crystal, symmetry, system, theory, remark, result
Si3C, #164, "As at the Si position (next to 1 C), with 16.7% arsenic", LDA, -, D(E) averaged from about 0.4 eV below to about 0.4 eV above EF 0.188 states/eV per atom
η2-AlCu, C2/m, "Hg substituting for Al (next to 3 Al and 8 Cu), 20% Hg", PBEsol, -, D(E) averaged from about 0.4 eV below to about 0.4 eV above EF 0.239 states/eV per atom
La6PtZn5, C2/m, "neutral Zn vacancy (next to 8 La, 2 Pt and 4 Zn), 36-atom cell", AM05, -, D(E) averaged from about 0.4 eV below to about 0.4 eV above EF 0.912 states/eV per atom
CaCuO2, P4/mmm, "F substituting for O, 1 in 16", BEEF-vdW, -, D(E) averaged from about 0.4 eV below to about 0.4 eV above EF 0.165 states/eV per atom
ScRuPb2O6, #14, -, r²SCAN, not the ground state, D(E) averaged from about 0.4 eV below to about 0.4 eV above EF 0.107 states/eV per atom; spin polarisation of the electronic states near the Fermi level 51.78 %; maximum local spin moment 1.953 μ_B
La2IrAu3Ga4, #115, "neutral vacant Ga site (site 1 of 3), periodic cell with 30 atoms", r2SCAN+rVV10, -, D(E) averaged from about 0.4 eV below to about 0.4 eV above EF 0.546 states/eV per atom
Mn2GeS4, #227, "neutral antisite Ge on the Mn sublattice, periodic cell with 28 atoms", LDA, -, D(E) averaged from about 0.4 eV below to about 0.4 eV above EF 0.519 states/eV per atom; spin polarisation of the electronic states near the Fermi level 22.90 %
TiNb8, C2/m, -, PBEsol, -, D(E) averaged from about 0.4 eV below to about 0.4 eV above EF 1.454 states/eV per atom
La3Zn8In3, C2/m, "neutral O interstitial, 28-atom cell", r2SCAN+D3(BJ), -, D(E) averaged from about 0.4 eV below to about 0.4 eV above EF 0.421 states/eV per atom
SnGe6, #166, "neutral vacant Ge site (site 3 of 6), periodic cell with 42 atoms", r²SCAN, -, D(E) averaged from about 0.4 eV below to about 0.4 eV above EF 0.156 states/eV per atom
Ti3SnC, #221, -, HSEsol, -, D(E) averaged from about 0.4 eV below to about 0.4 eV above EF 0.770 states/eV per atom; elastic stiffness constant C11 144.2 GPa; elastic stiffness constant C12 192.9 GPa; elastic stiffness constant C44 11.53 GPa
ScZrSnC, #187, -, HSE06, -, D(E) averaged from about 0.4 eV below to about 0.4 eV above EF 0.290 states/eV per atom
TiVAl2, P4/mmm, "Nb substituting for Ti, 1 in 9", HSE12s, -, D(E) averaged from about 0.4 eV below to about 0.4 eV above EF 0.445 states/eV per atom
La2Ni4GeSi3, P-4m2, "neutral La-on-Ni antisite (site 2 of 3), 30-atom cell", HSE06, -, D(E) averaged from about 0.4 eV below to about 0.4 eV above EF 0.366 states/eV per atom
SrPd6Si4, #187, "neutral interstitial O, periodic cell with 33 atoms", r²SCAN, -, D(E) averaged from about 0.4 eV below to about 0.4 eV above EF 0.342 states/eV per atom
IrO2, P42/mnm, "Li substituting for Ir, 1 in 8", HSEsol, -, D(E) averaged from about 0.4 eV below to about 0.4 eV above EF 0.277 states/eV per atom
V6MnIn, #200, "neutral antisite In on the Mn sublattice, periodic cell with 32 atoms", PBEsol, -, D(E) averaged from about 0.4 eV below to about 0.4 eV above EF 1.034 states/eV per atom
NbS, #187, "Fe at the Nb position, with 25% iron", LDA, -, D(E) averaged from about 0.4 eV below to about 0.4 eV above EF 0.650 states/eV per atom; net spin magnetisation per cell 0.000 μ_B; maximum local spin moment 0.000 μ_B
ordered Sn0.5Si1.5GeC, #156, "Al at the Si position (next to 3 C and 1 Ge), on 1 of 12 sublattice sites", r2SCAN+SOC, -, D(E) averaged from about 0.4 eV below to about 0.4 eV above EF 0.072 states/eV per atom
Sc2AsSb, C2/m, -, rev-vdW-DF2, -, D(E) averaged from about 0.4 eV below to about 0.4 eV above EF 0.218 states/eV per atom
NiSi, Pmmn, "Co substituting for Ni, 1 in 16", r²SCAN, -, D(E) averaged from about 0.4 eV below to about 0.4 eV above EF 0.234 states/eV per atom
V2MoAl, #131, "W at the Mo position, with 25% tungsten", PBEsol, -, D(E) averaged from about 0.4 eV below to about 0.4 eV above EF 1.159 states/eV per atom
YZr2Pd9, #123, "neutral antisite Zr on the Pd sublattice (site 1 of 4), periodic cell with 24 atoms", PBEsol, -, D(E) averaged from about 0.4 eV below to about 0.4 eV above EF 0.425 states/eV per atom
ZrMn6Sn6, #191, "Cd at the Sn position (site 2 of 3), on 1 of 18 sublattice sites", PBEsol, -, D(E) averaged from about 0.4 eV below to about 0.4 eV above EF 0.612 states/eV per atom; spin polarisation of the electronic states near the Fermi level -0.93 %; net spin magnetisation per cell 37.79 μ_B; maximum local spin moment 2.296 μ_B
TaMnIrRh, #119, "neutral vacant Mn site, periodic cell with 32 atoms", HSE06, -, D(E) averaged from about 0.4 eV below to about 0.4 eV above EF 0.451 states/eV per atom; spin polarisation of the electronic states near the Fermi level -2.46 %; maximum local spin moment 4.190 μ_B
Hf4AuZnC2, #187, "neutral vacant Zn site, periodic cell with 32 atoms", r²SCAN, -, D(E) averaged from about 0.4 eV below to about 0.4 eV above EF 0.555 states/eV per atom
HfZrCN, #156, "Mo at the Hf position (next to 6 C), on 1 of 8 sublattice sites", PBEsol, -, D(E) averaged from about 0.4 eV below to about 0.4 eV above EF 0.283 states/eV per atom
Nb5S2, P-1, "neutral Nb vacancy (13-fold site), 28-atom cell", HSE06, -, D(E) averaged from about 0.4 eV below to about 0.4 eV above EF 0.513 states/eV per atom
LaAu2Ge2, #139, -, mBEEF, -, D(E) averaged from about 0.4 eV below to about 0.4 eV above EF 0.289 states/eV per atom
Ta2W2S7Te, P1, -, r2SCAN+D3(BJ)-ATM, -, D(E) averaged from about 0.4 eV below to about 0.4 eV above EF 0.428 states/eV per atom
Au3Cu, #221, "Ge at the Au position, on 1 of 24 sublattice sites", PBEsol, -, D(E) averaged from about 0.4 eV below to about 0.4 eV above EF 0.314 states/eV per atom
CoAgCu5, I4mm, -, PBEsol, -, D(E) averaged from about 0.4 eV below to about 0.4 eV above EF 0.563 states/eV per atom; spin polarisation of the electronic states near the Fermi level -49.61 %; maximum local spin moment 1.624 μ_B